{"formula": "trigonal BaZnBiH", "sg": "P3m1, #156", "xc": "PBEsol", "hole mass (harmonic mean over directions) [m_e]": 0.074, "shear modulus (Hill average) [GPa]": 29.44, "Young's modulus (Hill average) [GPa]": 71.50, "elastic constant C11 [GPa]": 99.82, "elastic constant C12 [GPa]": 25.59}
{"formula": "orthorhombic CuBiHfS4", "sg": "Imma, #74", "xc": "r2SCAN", "hole mass (harmonic mean over directions) [m_e]": 0.624}
{"formula": "In4AlSb3As2", "sg": "Imm2", "case": "on the lattice of Ga4AlSb3As2", "xc": "HSE06", "calculated band gap [eV]": 1.39}
{"formula": "orthorhombic RbCsAuBi", "sg": "Ama2, #40", "xc": "SevenNet-0 (machine-learned potential)", "remark": "without LO-TO splitting", "top optical phonon [cm⁻¹]": 162}